Computed values

| Crystal | Symmetry | Case | Theory | Remark | Result |
|---|---|---|---|---|---|
| hafnon (HfSiO4) | - | Hf-site Gd | DD-RSH-CAM | a lower state may be missing; a charge may not be stable; this method missed its lab check on levels | emission FWHM at 300 K for electron capture in charge state 0 0.82 eV |
| N(CH3)2 ligand loss, Al(N(CH3)2)2(C5H5)(ads) → Al(N(CH3)2)(C5H5)(ads) + N(CH3)2(ads), on the Al-terminated NiAl(100) surface | - | - | harmonic transition-state theory on optB88-vdW//rev-vdW-DF2 | the same calculation in rev-vdW-DF2 missed its lab check on barriers; an adsorbate's ring lies on the surface, and has nearly left its metal | log10 kf(200 °C) in s⁻¹ 4.7; log10 kf(300 °C) in s⁻¹ 6.3; log10 kf(400 °C) in s⁻¹ 7.3; log₁₀(k_−1/s⁻¹), reverse step, per site with θ = 1 for each reacting adsorbate, T = 300 °C 4.0 |
| a-In–Ga–Zn–O with cation ratio In:Ga:Zn = 4:1:1 | - | O atom (bonded to 1 In, 1 Ga and 1 Zn; 3.04 Å from the defect) at an O vacancy (charge +2; the missing O was bonded to 2 In and 1 Ga; nearest metals In at 2.3 Å, Ga at 2.6 Å, In at 2.8 Å, Zn at 3.0 Å and In at 3.8 Å) | HSE06 on r²SCAN geometries | such values missed their lab check; a learned potential made the glass | ¹⁷O NMR quadrupolar coupling parameter C_Q 5.46 MHz |
| H_i in the interfacial region of HfO2 on Si(001) | - | lower Si(001)/a-HfO2 interface 2, 0.6 Å into the HfO2, coordinated to 1 O at q = +1, to 1 Si at q = -1 | HISS | one site in one model; the same calculation in HSE06 missed its lab check | U_eff = E(q+1) + E(q−1) − 2E(q) at q = 0 -1.89 eV |
| O vacancy near the a-Al2O3/ZnO(11-20) interface | - | interface 2, depth 0.8 Å into a-Al2O3, CN(Al) = 2, CN(Zn) = 1 | r2SCAN | one site in one model; one charge is only metastable; not converged with the cell's size; the same calculation in HSE06 missed its lab check | thermodynamic charge transition level ε(+1/0) referenced to the ZnO valence band maximum 1.37 eV |
| zinc-blende ZnS | F-43m | S-site Sn | HSE06 | the host's gap may be too narrow | trap level Et − Ev (4+/3+) 0.62 eV; trap depth Ec − Et (4+/3+) 2.76 eV; trap level Et − Ev (3+/+) 0.67 eV; trap depth Ec − Et (3+/+) 2.70 eV; trap level Et − Ev (+/0) 1.67 eV; trap depth Ec − Et (+/0) 1.71 eV |
| β-Si3N4(0001) with NH2 and NH coverages of 6.0 and 6.0 nm⁻² | - | loss peak (mostly the N-H stretch of weakly hydrogen-bonded NH bonded to two Si) in the infrared difference spectrum (after less before, reacting groups only, field normal to the surface, 20 cm-1 line width) of the step N-H* + N-HfCl3* → (N)2HfCl2* + HCl (earlier: HfCl4 binds at N-H and loses Cl as HCl), slab model with a cell area of 1.5 nm² | r²SCAN+rVV10 | not checked against measurements; the product may have lower forms | IR intensity loss per cell (equivalent single line of the same peak height) 7.4 km/mol |
| amorphous SiO2 with 4.1 OH per nm² | - | band of the rock of CH3 bonded to C (2 modes per cell) at the reacting site after the step O-H* + SiMe3(NEt2) → O-SiMe2(NEt2)* + CH4, 1.5 nm² cell | r²SCAN+rVV10 | such values missed their lab check in r2SCAN+rVV10; one small patch, and a learned potential made the glass; the product may have lower forms | intensity-weighted band centre (harmonic) 1107 cm^-1; vibrational wavenumber in the harmonic approximation with hydrogen exchanged for deuterium 916 cm^-1 |
| adsorbed CH4 on bare amorphous HfO2 | - | molecular adsorption, coverage 0.84 nm⁻² | r²SCAN+rVV10 | one small patch, and a learned potential made the glass | shortest interfacial C-Hf bond, adsorbate C to substrate Hf 2.77 angstrom; largest change in C–H bond distance upon adsorption 0.012 angstrom |
| the aqueous oxidation of the Si-Si bond of SiH2(NH2)-SiH3 (a cluster model of silicon-rich nitride) by HO2⁻ | - | 3 further explicit waters, etchant at 1 mol/L, multistep oxidation | LC-ωPBE-D3(BJ)/SMD//B3LYP-D4 | this method missed its lab check; probably overstates the barrier, as another protonated group would leave first | Gibbs free energy barrier at 25 °C (largest rise from the reactants or any preceding minimum, including off-path minima) 70.6 kJ/mol; log10 of the pseudo-first-order Eyring rate constant per bond in s⁻¹ at 25 °C and 1 mol/L etchant 0.4 |
| Si | Fd-3m | 90° Shockley partial dislocation with an V interstitial, Burgers vector 1/6⟨112⟩, line along ⟨110⟩, glide plane (111), core structure: glide set, with the single-period reconstruction, one defect per 15.4 Å of line | r2SCAN | this method missed its lab check; the clean core has a lower form, which was corrected for | dislocation binding energy for a Fermi level 0.08 eV above the valence band maximum, positive if attractive 0.18 eV; dislocation binding energy for a Fermi level 0.59 eV above the valence band maximum, positive if attractive 0.57 eV |
| bare monoclinic ZrO2(-111) | - | N atom (bonded to 2 C and Si) of intact adsorbed SiH(NMe2)3, coverage 0.75 per nm² | r²SCAN on r²SCAN+rVV10 geometries | - | Bader effective charge of nitrogen in the ground state -1.54 e; Q_Bader of N (final state, incl. core-hole charge) -1.33 e; adsorbate Bader electron gain in the core-hole state (overstates charge transfer) 0.16 |
| 4H-SiC(0001) passivated with one OH group per surface silicon | - | band of the Si-O stretch of OH bonded to Si (the lower in wavenumber of 2 such; 11 modes per cell), slab model with a cell area of 1.0 nm² | rev-vdW-DF2 | an idealized termination | average length of the stretching bonds 1.670 angstrom |
| Ir(cyclo[CH2CHCHCHCHCH]) adsorbed on Ir(100) | - | - | RPBE//rev-vdW-DF2 | the same calculation in rev-vdW-DF2 missed its lab check | E_form (ref. Ir(s), CH4(g), H2(g)) 6.33 eV |
| amorphous ternary oxide containing indium and zinc in a mole ratio of 5 to 1 | - | Zn atom (bonded to 4 O; 3.83 Å from the defect) at an O vacancy (charge 0; the missing O was bonded to 3 In; nearest metals In at 1.7 Å, In at 1.8 Å, In at 2.1 Å, In at 3.5 Å and In at 3.8 Å) | r2SCAN | such values missed their lab check; a learned potential made the glass; it may ionize in a larger cell; the sign means little, as η is near 1 | ⁶⁷Zn NMR quadrupolar coupling parameter C_Q 15.8 MHz; asymmetry ηQ of the quadrupole coupling tensor 0.98 |
| an As vacancy with added H near the interface of Al2O3 on cation-terminated In0.5Ga0.5As(001) | - | 2.0 Å into the In0.5Ga0.5As from interface 1, the upper cation-terminated (001) face of In0.5Ga0.5As against Al2O3 | HISS | one site in one model; includes a wider rearrangement of the stack; not checked against measurements | E_bind of H (isolated-atom reference, positive = stable against loss of the atom), same charge 0 with and without the atom 2.61 eV; Eb vs. free H atom (EF = Ev + Eg/2 in In0.5Ga0.5As, > 0 if bound) 2.11 eV; Eb vs. free H atom (EF = Ec of In0.5Ga0.5As, > 0 if bound) 2.52 eV |
| alpha-Al2O3 | - | Al-site Ga paired with Al-site Si, charge 0, spin 1/2, about C3 symmetry, nucleus: Si with 6 O at 1.81 to 1.82 Å, part of the defect, 2.9 Å from the atom with the most spin | PBEsol on HSE06 geometries | this charge is never the stable one | site spin magnetisation (Voronoi-cell integration) 0.000 electrons |
| Si2H6* → 2 SiH3* over Si-terminated NiSi2(111) bearing 1.7 PF3 per nm² | - | periodic surface cell of 1.15 square nanometres | optB88-vdW//rev-vdW-DF2 | not checked against measurements; an adsorbed state may be short-lived | ΔE_rxn (species adsorbed separately) -1.13 eV |
| anatase TiO2(001) fluorinated with 4.7 terminal F nm⁻², plus 4.7 HF nm⁻² adsorbed | - | in-plane supercell area: 1.28 nm2 | r²SCAN+rVV10 | a rebuilt layer, which a real surface needn't reach | ΔE_vac vs. the unmodified surface (referenced to the potential deep in the slab) -0.67 eV |
| Y2O3 (bulk) | Ia-3 | etch reaction 1/2 Y2O3(s) + 3 CF3COOH(g) → Y(CF3COO)3(g) + 1.5 H2O(g) | r²SCAN+rVV10 | - | net reaction energy per atom removed 0.43 eV |
| ordered Hf0.5Zr0.5O2 | Pc | Hf-site Ta paired with Zr-site Y, polar orthorhombic phase, Hf and Zr in alternate (001) planes, charge -1, spin 1/2, about C1 symmetry, nucleus: Zr with 7 O at 2.05 to 2.25 Å, 3.46 Å from the atom with the most spin | HSE06 | hardly checked against measurements for such a metal; the isotropic part is numerically unsure by about 3 MHz; the isotropic part lacks core polarization | zirconium-91 principal hyperfine coupling (smallest in magnitude) -8.40 MHz; intermediate-magnitude principal value of the ⁹¹Zr hyperfine tensor -8.97 MHz; A(⁹¹Zr) principal value (largest in magnitude) -9.89 MHz |
| a-In–Ga–Zn–O with cation ratio In:Ga:Zn = 1:4:1 | - | Ga atom (bonded to 4 O at 1.78 to 1.93 Å), defect-free, melt-quenched sample 5 | r2SCAN | such values missed their lab check; a learned potential made the glass | C_Q(⁷¹Ga) -23.9 MHz; asymmetry ηQ of the quadrupole coupling tensor 0.51 |
| pristine Rh(111) | - | ordered monolayer of the carboxylic acid C12H24O3 (R-COOH → RCOO* + ½ H2, R = 11-hydroxyundecyl), coverage 4.02 molecules nm⁻², 1 per surface cell | BEEF-vdW on rev-vdW-DF2 geometries | not checked against measurements | energy change per molecule on reaction of the gas with the uncoated surface (negative if energy is released) -1.36 eV; work function of the bare surface 5.36 eV |
| 2H-MoS2 | P63/mmc | Ru on Mo's site | DD-RSH-CAM | less sure for a partly filled d or f shell; a lower state may be missing | trap depth Ec − Et (0/-) 0.23 eV |